compound; case; method; remark; formation energy (charge +1) [eV]; formation energy (charge 0) [eV]; formation energy (charge -1) [eV]; formation energy (charge -2) [eV]; formation energy (charge -3) [eV]; formation energy (charge -4) [eV]
a Ge vacancy near the interface of HfO2 on Ge(001); 1.8 Å into the Ge from interface 1, the upper (001) face of Ge against HfO2, at a site bonded to 4 Ge, Fermi level at the VBM of Ge, against Ge; HISS; "one site in one model; includes a wider rearrangement of the stack; not converged with the cell's size; not checked against measurements"; -1.27; 1.13; 1.40; 2.02; 4.55; 5.99